According to sX-LDA, the (100) facet of tetragonal Al2InP2Sb [I-4m2] (d_slab = 6.2 Å) has a calculated electronic band gap of 0.25 eV.

According to HSE06 hybrid DFT, tetragonal Nb5Ru3 [P4/mmm] has a calculated electronic band gap of 0.00 eV.

At the HSE06 hybrid DFT level, the (0001) surface of Pt2Ag [P-3m1] (14.0 Å film) shows a calculated electronic band gap of 0.00 eV.

At the HSE06 hybrid DFT level, the (11-20) surface of ZnNbF6 [P312] (7.5 Å film) shows a calculated electronic band gap of 0.00 eV.

According to r2SCAN+SOC, cubic PtSbTe [P213] has a calculated electronic band gap of 0.00 eV.

At the DFT (PBEsol) level, monoclinic ordered Sc0.75Ga0.25N [C2/c] shows a calculated electronic band gap of 0.58 eV.

According to DFT (PBEsol), the (010) surface of La3Pd2Sn4 [C2/m] (9.4 Å film) has a calculated electronic band gap of 0.00 eV.

According to HSE06 hybrid DFT, the (11-20) facet of rhombohedral C4V3Zr [R-3m] (d_slab = 7.5 Å) has a calculated electronic band gap of 0.00 eV.

At the HSE06 hybrid DFT level, the (001) facet of orthorhombic AlTa6W5 [Immm] (d_slab = 6.8 Å) shows a calculated electronic band gap of 0.00 eV.

According to r2SCAN meta-GGA, the (010) facet of monoclinic ordered TiW0.5Mo0.5C2 [C2/m] (d_slab = 7.6 Å) has a calculated electronic band gap of 0.00 eV.

At the PBEsol+DMFT level, rhombohedral Al2Co3Cu2 [R3m] shows a calculated electronic band gap of 0.00 eV.

According to DFT (PBEsol), monoclinic ordered Mg0.5Cd0.25Zn0.25Se [Cm] has a calculated electronic band gap of 1.21 eV.

At the PBEsol+DMFT level, the (10-10) facet of hexagonal Hf6NiSe2 [P-62m] (d_slab = 6.3 Å) shows a calculated electronic band gap of 0.00 eV.

At the DFT (PBEsol) level, the (100) facet of tetragonal Rh8Ru [I4/mmm] (d_slab = 12.0 Å) shows a calculated electronic band gap of 0.00 eV.

At the HISS level, the (100) facet of tetragonal Ga3Mn2 [P4/m] (d_slab = 9.0 Å) shows a calculated electronic band gap of 0.00 eV.

At the HISS level, the (0001) surface of CmCl3 [P63/m] (10.3 Å film) shows a calculated electronic band gap of 5.72 eV.